| formula | space group | functional | electron band mass [m0] |
|---|---|---|---|
| PaRb3Te4 | Cmmm, orthorhombic | r2SCAN+rVV10 | 7.90 |
| Gd3Sb5O12 | I-43m, cubic | r2SCAN | 3.90 |
| C12H10Li2N4O10 | P21/m, monoclinic | r2SCAN+rVV10 | 4.60 |
| Cs3Sr2CaCl9 | P-3m1 | r2SCAN+rVV10 | 0.42 |
| Sr2TeBrCl | C2/m, monoclinic | r2SCAN+rVV10 | 0.70 |
| YBa2F7 | C2/c, monoclinic | r2SCAN | 0.81 |
| Mn2La3Sb3O14 | R-3m, rhombohedral | r2SCAN+U | 0.44 |
| In2FeSe4 | I-42m, tetragonal | r2SCAN+rVV10 | 0.28 |
| CeBaLiSe3 | Cmcm, orthorhombic | r2SCAN+rVV10 | 0.59 |
| CoCu2Br4 | I-42m, tetragonal | r2SCAN+U+rVV10 | 9.00 |
| K2Li2IrO4 | C2/m | r2SCAN | 1.70 |
| AuCa8As5 | I-4, tetragonal | r2SCAN+rVV10 | 1.90 |
| NpRbI4 | P-1, triclinic | r2SCAN+rVV10 | 16.00 |
| VBeSi2O6 | C2/c, monoclinic | r2SCAN+U | 0.53 |
| CdSb2Se4 | C2/m, monoclinic | r2SCAN+rVV10 | 0.22 |
| BaNaAsS3 | P21/c, monoclinic | r2SCAN+rVV10 | 0.63 |
| SnFeF4 | P21/c, monoclinic | r2SCAN+U | 0.64 |
| MgY2Se4 | I-42d, tetragonal | r2SCAN | 0.88 |
| PaMnRbN3 | P21/m, monoclinic | r2SCAN | 2.70 |
| IrCsHBr6 | P1, triclinic | r2SCAN+rVV10 | 7.30 |
| KMnCl3·2H2O | P-1, triclinic | r2SCAN+U | 0.42 |
| C7H18Br2N4OPdS | P-1, triclinic | r2SCAN+rVV10 | 11.00 |
| AgBa2LiH6 | Fm-3m, cubic | r2SCAN | 0.53 |
| AcI2Cl | Cmcm, orthorhombic | r2SCAN+rVV10 | 1.10 |